DFT results

Task: estimate the rev-vdW-DF2 result for a cycloocta-1,5-diene adlayer on Rh(211) (1.07 nm² cell, cod: 1,5-cyclooctadiene).
Answer: surface work function at 0.9 adsorbates/nm² 4.20 eV, mean net charge per adsorbate from Bader analysis, coverage 0.9 per nm² -0.06 e, surface work function at 1.9 adsorbates/nm² 3.78 eV, mean net charge per adsorbate from Bader analysis, coverage 1.9 per nm² -0.19 e, surface work function at 2.8 adsorbates/nm² 3.89 eV and mean net charge per adsorbate from Bader analysis, coverage 2.8 per nm² -0.16 e

Q: What does r²SCAN+rVV10 give for wurtzite-structure AlN with 6.25% cation-site occupancy by hafnium and 2.08% charge-compensating metal-site vacancies ((0001) film, equibiaxial strain -3%, one SQS realization, cell contents Al44Hf3N48) (remark: not checked against measurements)?
A: The static dielectric constant perpendicular to c at fixed strain is 7.98 and the static dielectric tensor component ε33 at fixed strain is 9.49.

Task: estimate the RPA@PBEsol//r²SCAN+rVV10 result for the reaction NH2(surface) + HCl(g) → Cl(surface) + NH3(g) on AlN(10-10), with one NH2 on each top Al and one H on each top N, after replacing 6.5 NH2 per nm² by Cl (0.93 nm² cell) (remark: not checked against measurements).
Answer: coverage-averaged reaction energy, 0 → this coverage -0.81 eV

Task: estimate the LAK on r²SCAN geometries result for an O atom (bonded to 1 In and 3 Zn; 3.94 Å from the defect) at interstitial H (charge -1; as a hydroxyl; nearest metals Zn at 2.3 Å, In at 2.5 Å, In at 2.8 Å, Zn at 2.8 Å and Ga at 3.1 Å) in amorphous In-Ga-Zn-O (In:Ga:Zn = 1:1:2) (remark: such values missed their lab check; a learned potential made the glass; it may ionize in a larger cell; metals trap two of the electrons, and in HSE06 such forms are almost never as stable as charge +1; includes a lasting rearrangement of the glass).
Answer: ¹⁷O quadrupolar coupling constant C_Q -2.80 MHz

Q: What does r2SCAN give for a carbon dopant on a boron site (C_{B}) in BN [#216] (charge state +1) (remark: such values missed their lab check, which had only other elements)?
A: The initial-state B 1s core-level binding-energy shift relative to the perfect crystal, averaged over 11 atoms 2.6 Å from the defect center is 0.80 eV.

Task: estimate the r²SCAN + harmonic transition-state theory on rescaled RPBE geometries and vibrations result for O migration by the interstitial mechanism in Co [Fm-3m] (ferromagnetic, under 1 bar of O2, as if the solution stayed dilute and no compound formed) (remark: the same calculation in RPBE missed its lab check on diffusivities; this functional tends to overestimate metals' moments).
Answer: log₁₀ of the permeability Φ (atoms m⁻¹ s⁻¹) at 400 °C 10.5 and log₁₀ of the permeability Φ (atoms m⁻¹ s⁻¹) at 800 °C 13.4

Q: What does RPBE//rev-vdW-DF2 give for the H-elimination step cyclo[C(CHCH)CHCHCHCH]* → cyclo[C(CHC)CHCHCHCH]* + H* on an Ir(111) slab?
A: The activation energy from the adsorbed reactant is 0.58 eV.

Q: What does r²SCAN+rVV10 give for a freestanding (001)-oriented tetragonal HfO2 (P42/nmc) thin film with a thickness of 6 cation layers (uncapped and unpassivated, modeled in a 2×1 cell, hkl referred to a 3.6 × 3.6 × 5.2 Å unit cell) (remark: not checked against measurements)?
A: The parent-crystal ΔE vs. bulk monoclinic (P21/c) is 127.8 meV per cation.

Q: What does harmonic transition-state theory on r²SCAN+rVV10//rev-vdW-DF2 give for the loss of chlorine from SiClN(C(CH3)(NCH3))(CH3)* to yield SiN(C(CH3)(NCH3))(CH3)* and Cl* on the Si-terminated (011) facet of IrSi (Miller indices for a unit cell with b < a < c) (remark: the same calculation in rev-vdW-DF2 missed its lab check on barriers; the saddle has no imaginary mode on a rigid slab)?
A: The log10(kf/s⁻¹) at 200 °C is 6.2, the log10(kf/s⁻¹) at 300 °C is 7.3, the log10(kf/s⁻¹) at 400 °C is 8.0 and the log10 kb (s⁻¹ per site, unit coverages) at 300 °C is 6.5.

Q: What does RPBE-D3//r²SCAN+rVV10 give for Ru(EtCp)2 adsorbed on bare bixbyite Y2O3(111) (coverage 0.52 per nm², intact) (remark: not checked against measurements)?
A: The energy of adsorption, negative when adsorption is favorable is -1.23 eV.

Task: estimate the HSE06-D3(BJ)//r²SCAN+rVV10 with a CCSD(T) cluster correction result for the reaction NH3(g) → NH2* + H* (dissociative adsorption) at the two atoms of the upper terrace's last dimer (bare Si and bare Si) on otherwise H-covered Si(001)-2×1 with rebonded SB steps (4.73 nm² cell) (remark: not checked against measurements).
Answer: adsorption energy before reaction (negative if bound) -1.13 eV and E(product) − E(separated reactants) -2.22 eV

Q: What does LAK + Landauer transport give for S solutes at the symmetric Σ7 (21-30)[0001] tilt boundary in hcp Ru (solute in place of Ru, solute density per area 3.28 nm⁻²) (remark: the same calculation in r2SCAN missed its lab check on pure metals' clean boundaries; the solute changed the boundary's structure; may not be converged)?
A: The added area-specific resistance vs. the undoped boundary is 0.228 fΩ m², the specific resistance is 0.807 fΩ m², the average electron reflection coefficient is 54.2 % and the Landauer conductance per unit cross-sectional area is 0.6716 ×10¹⁵ S/m².

Task: estimate the a collision-limit estimate on ωB97M(2)//PBE0-D3(BJ) with Lindemann falloff result for the gas-phase reaction Ru(cymene)(tmm) → Ru(cymene) + tmm (cymene: p-cymene, tmm: trimethylenemethane) (remark: not checked against measurements; far from the other functionals; a species has a lower, rearranged form).
Answer: log10 of the upper limit to the rate constant in s⁻¹ at 300 °C in 100 Pa of N2 -29.7

Task: estimate the r2SCAN result for the twin lamella three spacings thick on (111) in BeSe [F-43m] (both faces together) (remark: not checked against measurements).
Answer: planar fault energy 35.2 mJ/m² and unrelaxed fault energy 37.1 mJ/m²

Task: estimate the transition-state theory with Eckart tunneling on PBE0-D3(BJ)//ωB97X-D3(BJ) result for the gas-phase reaction Si(CH3)2(N(CH3)2)2 + Si(OH)(OSiH3)3 → Si(OH)(CH3)2(N(CH3)2) + Si(OSiH3)3(N(CH3)2) (second reactant: a molecular model of a lone silanol; surface modeled: silica) (remark: not checked against measurements).
Answer: base-10 logarithm of the limiting high-pressure rate constant k∞ in cm³ molecule⁻¹ s⁻¹ at 100 °C -30.8, base-10 logarithm of the limiting high-pressure rate constant k∞ in cm³ molecule⁻¹ s⁻¹ at 200 °C -28.4, base-10 logarithm of the limiting high-pressure rate constant k∞ in cm³ molecule⁻¹ s⁻¹ at 300 °C -26.7 and base-10 logarithm of the limiting high-pressure rate constant k∞ in cm³ molecule⁻¹ s⁻¹ at 400 °C -25.5

Q: What does ωB97M-V//ωB97X-D3(BJ) give for gaseous PdCp(OH) (name: (cyclopentadienyl)(hydroxo)palladium) (remark: a ground state's spin is unsure)?
A: The multiplicity of the most stable spin state is 3.

Task: estimate the HSE06 result for Al_In with added H near the a-HfO2/a-In3GaZn2O8 interface (1.5 Å from interface 1 on the amorphous In3GaZn2O8 side) (remark: one site in one model; not checked against measurements).
Answer: binding energy of H relative to a free H atom (positive if bound), charge state 0 before and after binding -0.27 eV

Q: What does r²SCAN-D4//ωB97X-D3(BJ) give for the gas-phase dissociative electron attachment e⁻ + SnFI2 → SnFI + I⁻ (remark: not checked against measurements)?
A: The 0 K thermochemical threshold energy is -1.99 eV.

Task: estimate the HSE06 result for wurtzite Al0.75Sc0.25N with Si on 2.08% of the cation sites and C on 2.08% of the anion sites (stress-free, one quasi-random Al35Sc12SiCN47 cell) (remark: the same calculation in r2SCAN+rVV10 missed its lab check).
Answer: ε∞,⊥ 4.65 and high-frequency relative permittivity ε∞ along c 4.87

Task: estimate the r²SCAN+rVV10//rev-vdW-DF2 result for the dissociation of adsorbed MoOCl3 into adsorbed MoOCl2 and Cl on Mo(111) (remark: the same calculation in rev-vdW-DF2 missed its lab check; it probably has a faster way to split; no saddle, as the path falls straight to the products; a reactant or product has no intact minimum; further bonds break past the saddle).
Answer: E_max(proposed path) − E(gas-phase reactant) -6.74 eV

Task: estimate the HISS result for interstitial H in non-crystalline Ga-Zn oxide of metal ratio Ga:Zn = 1:5 (Δμ = 0 relative to ½H2, EF = CBM, sample 6 with 150 atoms) (remark: a learned potential made the glass; not checked against measurements; includes a lasting rearrangement of the glass).
Answer: minimum formation energy across sites in the -1 charge state (O–H configuration with two electrons trapped nearby) 0.37 eV

Q: What does ωB97M-V//ωB97X-D3(BJ) give for the gas-phase dissociation Rh(EtCp)(CO)2⁺ → Rh(EtCp)(CO) + CO⁺ (remark: not checked against measurements; a ground state's spin is unsure)?
A: The reaction energy for dissociation at 0 K is 9.24 eV.

Q: What does PBEsol give for vacancy-compensated Mg-doped Pca2₁ ZrO2, Mg on 3.12% of cation sites and vacancies on 1.56% of O sites (zero stress, single Zr31MgO63 SQS, lowest-energy unconstrained switching path found, 32 f.u. reversed) (remark: not checked against measurements)?
A: The polarization switching barrier is 27.7 meV per formula unit.

Task: estimate the RPBE//rev-vdW-DF2 result for dissociation of H from adsorbed AlH2(N(CH3)2), leaving AlH(N(CH3)2)* with H* also adsorbed, on the Al-terminated (110) facet of Al3Ti (remark: this method puts whole depositions too far uphill).
Answer: energy of reaction with all species adsorbed separately 0.11 eV